compound & space group & system & method & remark & result \\
\hline
quartz (silica) & No. 154 & P–P defect pair (PSi–PSi), spin magnetic moments of 1 and 0 μB in charge states -1 and -2, respectively, metastable in charge state -1 & DFT-r2SCAN & one charge is never the lowest (negative U); one vibration describes it poorly; such values missed their lab check & Huang Rhys factor (charge -1, from the geometry of charge -2) 71; effective phonon energy (charge -1, along the -1/-2 configuration coordinate) 19 meV; Huang Rhys factor (charge -2, from the geometry of charge -1) 62; effective phonon energy (charge -2, along the -1/-2 configuration coordinate) 24 meV; emission width at 0 K (hole capture at charge -2) 0.54 eV \\
corundum (aluminum oxide) & - & Zn–H defect pair (Zn_{Al}–H_{i}), spin magnetic moments of 0 and 1 μB in charge states 0 and -1, respectively, metastable in charge state -1 & DFT-HSE06 & one charge is never the lowest (negative U); one vibration describes it poorly; such values missed their lab check & Huang Rhys factor (charge 0, from the geometry of charge -1) 40; effective phonon energy (charge 0, along the 0/-1 configuration coordinate) 115 meV; effective phonon energy (charge -1, along the 0/-1 configuration coordinate) 59 meV; emission width at 0 K (hole capture at charge -1) 0.66 eV \\
wurtzite GaN & P63mc & B on Ga's site next to Li on Ga's site, net spin 0 μB at charge 0 and 1 μB at charge -1 & DD-r2SCAN & the same atoms are lower as another defect; a lower electronic state was found; one vibration describes it poorly; such values missed their lab check & Huang Rhys factor (charge 0, from the geometry of charge -1) 22; effective phonon energy (charge 0, along the 0/-1 configuration coordinate) 50 meV; effective phonon energy (charge -1, along the 0/-1 configuration coordinate) 55 meV \\
beta-gallium(III) oxide & No. 12 & H–O defect pair (H_{i}–O_{i}), net magnetization 0 μB (q = +1), 1 μB (q = 0) & DFT-HSE06 & a lower electronic state was found; one charge is never the lowest (negative U); one vibration describes it poorly; such values missed their lab check & Huang Rhys factor (charge +1, from the geometry of charge 0) 74; effective phonon energy (charge +1, along the +1/0 configuration coordinate) 41 meV; effective phonon energy (charge 0, along the +1/0 configuration coordinate) 43 meV \\
4H-silicon carbide & - & As–H defect pair (As_{Si}–H_{i}), Si site with quasi-cubic stacking, spin magnetic moments of 0 μB in the +2 charge state and 1 μB in the +1 charge state, with the +2 state in a metastable atomic configuration & DD-r2SCAN & one charge is never the lowest (negative U); the pair isn't bound at some charges; one vibration describes it poorly; from an extrapolated curve; such values missed their lab check & Huang Rhys factor (charge +1, from the geometry of charge +2) 11 \\